{"compound": "cubic BN", "system": "N self-interstitial (N_i), charge +1, spin 1, about D2d symmetry, nucleus: B with 4 N at 1.53 to 1.58 Å, 2.51 Å from the atom with the most spin, mean of 4 alike", "method": "DD-PBE0 on HSE06 geometries", "a_iso(¹¹B) [MHz]": 0.86, "b(¹¹B) (A∥ = a + 2b) [MHz]": 0.88, "¹¹B quadrupolar coupling constant C_Q [MHz]": -0.44, "net spin within the atom's Voronoi cell [electrons]": 0.000}
{"compound": "gas-phase dissociative ionization e⁻ + GeMe3(tBu) → GeMe2(tBu) + CH3⁺ + 2 e⁻", "method": "B2GP-PLYP-D3(BJ)//ωB97X-D3(BJ)", "remark": "not checked against measurements", "thermochemical threshold E_th(0 K) [eV]": 13.16}
{"compound": "the Al vacancy on Al/Y-terminated D019 Al3Y(0001)", "system": "ideal cut", "method": "RPBE", "remark": "not checked against measurements; this ideal face wouldn't be stable in equilibrium", "effective formation energy, measured from the perfectly stoichiometric bulk crystal at 300 °C [eV]": 0.42}
{"compound": "anatase O2Ti", "system": "Al replacing Ti (AlTi), defect charge of -1", "method": "r2SCAN meta-GGA", "O Bader charge averaged over 6 atoms located 1.9 Å from the center of the defect [e]": -1.26, "Ti Bader charge averaged over 4 atoms located 3.0 Å from the center of the defect [e]": 2.32, "Ti Bader charge averaged over 4 atoms located 3.7 Å from the center of the defect [e]": 2.32, "QTAIM charge of a single O atom 3.9 Å away from the defect centre [e]": -1.17}